First-principles data

According to DFT-r2SCAN, tetragonal Ga$_{5}$Ni$_{2}$Hf [No. 139] has a single-crystal elastic constant C11 of 224 GPa, a single-crystal elastic constant C12 of 70.1 GPa, a single-crystal elastic constant C13 of 92.5 GPa, a single-crystal elastic constant C33 of 216 GPa, a single-crystal elastic constant C44 of 76.9 GPa and a single-crystal elastic constant C66 of 67.5 GPa.
According to DFT-r2SCAN, rhombohedral AlGa$_{4}$Mg$_{2}$Sr [No. 166] has an occupation n_4s per Ga atom of 1.4, a normalized first moment of the occupied Ga 4s projected density of states about E$_{F}$ of -5.80 eV, an occupation n_4p per Ga atom of 2.5, a normalized first moment of the occupied Ga 4p projected density of states about E$_{F}$ of -2.87 eV, an occupation n_3p per Al atom of 2.1 and a normalized first moment of the occupied Al 3p projected density of states about E$_{F}$ of -4.95 eV.
At the DFT-r2SCAN level, Y3AsS2 [Immm] shows a shortest Y–S distance of 2.81 Å and a shortest Y–As distance of 2.82 Å.
According to DFT-r2SCAN, orthorhombic zirconium cobalt [No. 62] has a mean Bader charge on zirconium atoms of 1.34 e and a mean Bader charge on cobalt atoms of -1.34 e.
At the r2SCAN+U+rVV10 level, TiH2Cl3 [P63/mmc] shows a mean atoms-in-molecules (AIM) basin volume for Ti of 9.1 Å^3, a mean atoms-in-molecules (AIM) basin volume for H of 10.0 Å^3 and a mean atoms-in-molecules (AIM) basin volume for Cl of 31.1 Å^3.
According to DFT-r2SCAN, monoclinic SnGaPt$_{2}$ [No. 11] has a volume per atom of 18.2 A^3/atom.
According to DFT-r2SCAN, rhombohedral HfSc$_{2}$N$_{2}$ [No. 166] has an elastic shear modulus of 69.2 GPa, a Young's modulus of elasticity of 179 GPa, a Poisson's ratio σ of 0.29, a D$_{calc}$ of 6.95 g/cm³, a B of 142 GPa and a universal anisotropy factor A$_{U}$ of 3.9.
According to DFT-r2SCAN, PtAu2Sn2Sb2 [C2/m] has an occupation n_5p per Sn atom of 2.5, a normalized first moment of the occupied Sn 5p projected density of states about E$_{F}$ of -3.63 eV, an occupation n_5s per Sb atom of 1.8, a normalized first moment of the occupied Sb 5s projected density of states about E$_{F}$ of -9.58 eV, an occupation n_5p per Sb atom of 3.4 and a normalized first moment of the occupied Sb 5p projected density of states about E$_{F}$ of -3.55 eV.
According to DFT-r2SCAN, tetragonal NiCaAs$_{2}$ [No. 139] has a CIELAB lightness L* of 80, a CIELAB red-green coordinate a* of 3, a color parameter b* of 10 and a C*$_{ab}$ of 10.
At the r2SCAN+U level, rhombohedral PuSc$_{6}$O$_{12}$ [No. 148] shows a saturation magnetization of 0.10 T.
At the DFT-HSE06 level, rhombohedral MgSbF$_{6}$ [No. 148] shows a magnitude of the largest Sb magnetic moment within atomic spheres of 0.18 μB.
According to r2SCAN+rVV10, monoclinic C$_{12}$H$_{9}$CoO$_{4}$ [No. 15] has a first-order pressure coefficient of the electronic gap of 29.8 meV/GPa, a calculated slope of E$_{g}$ versus the natural logarithm of volume of -0.53 eV, a calculated direct-gap volume deformation potential a$_{V}$ of -0.53 eV and a B of 17.7 GPa.
At the DFT-r2SCAN level, hexagonal SnAlCa [No. 194] shows a maximum ρλ over the transport axes of 144 ×10⁻¹⁶ Ω m².
At the DFT-r2SCAN level, triclinic Mo$_{2}$NbTa$_{2}$Ti$_{4}$ [No. 2] shows a single-crystal elastic constant C44 of 56.9 GPa, a single-crystal elastic constant C55 of 56.4 GPa, a single-crystal elastic constant C66 of 56.8 GPa, a single-crystal elastic constant C14 of -13.3 GPa, a single-crystal elastic constant C15 of -3.3 GPa and a single-crystal elastic constant C16 of 8.3 GPa.
According to DFT-r2SCAN, rhombohedral KRbHF [No. 160] has an occupation n_2p per F atom of 5.8 and a mean energy of the filled fluorine 2p states measured from the valence band edge of -3.18 eV.
At the DFT-r2SCAN level, ZrPdAu [I4mm] shows a hyperbolic bandwidth of 0.00 eV and a mean ε2 over 800–2500 nm (interband only, no Drude term) of 9.2.
According to r2SCAN+rVV10, triclinic C$_{28}$H$_{34}$CdN$_{6}$O$_{10}$ [No. 2] has a main component V$_{zz}$ of the EFG tensor at Cd of -8.56 ×10²¹ V/m² and an asymmetry parameter of the electric field gradient at Cd of 0.38.
According to r2SCAN+rVV10, triclinic Tl$_{2}$GeOS$_{2}$ [No. 2] has an E$_{hull}$ of 58 meV/atom, an E$_{coh}$ of 3.75 eV per atom, a D$_{calc}$ of 6.44 g/cm³ and an energy of formation including the spin-orbit interaction of -0.739 eV per atom.
According to DFT-r2SCAN, monoclinic Pt$_{3}$Pd$_{2}$Ir [No. 12] has an imaginary dielectric function ε$_{2}$ (interband only) at 0.5 eV of 247, an imaginary dielectric function ε$_{2}$ (interband only) at 0.75 eV of 109, an imaginary dielectric function ε$_{2}$ (interband only) at 1 eV of 64, an imaginary dielectric function ε$_{2}$ (interband only) at 1.25 eV of 44, an imaginary dielectric function ε$_{2}$ (interband only) at 1.5 eV of 34 and an imaginary dielectric function ε$_{2}$ (interband only) at 2 eV of 22.
According to DFT-r2SCAN, monoclinic ZrInSr$_{2}$O$_{6}$ [No. 14] has a logarithmic volume derivative of the magnetic moment of 0.24 and a B of 133 GPa.
According to r2SCAN+rVV10, tetragonal Bi$_{2}$Sr$_{5}$O$_{2}$ [No. 123] has a volume per atom of 28.5 A^3/atom.
At the DFT-r2SCAN level, hexagonal CuNi$_{6}$Sb [No. 187] shows an occupation n_5p per Sb atom of 3.6 and a normalized first moment of the occupied Sb 5p projected density of states about E$_{F}$ of -5.50 eV.
At the DFT-r2SCAN level, tetragonal CuRh$_{4}$Hf$_{5}$ [No. 123] shows a CIELAB lightness L* of 74, a CIELAB red-green coordinate a* of 8, a color parameter b* of 20 and a C*$_{ab}$ of 22.
According to r2SCAN+rVV10, Mn2VSe3 [P21/m] has a single-crystal elastic constant C11 of 38.6 GPa, a single-crystal elastic constant C12 of 18.3 GPa, a single-crystal elastic constant C13 of 19.8 GPa, a single-crystal elastic constant C22 of 52.2 GPa, a single-crystal elastic constant C23 of 23.1 GPa and a single-crystal elastic constant C33 of 68.2 GPa.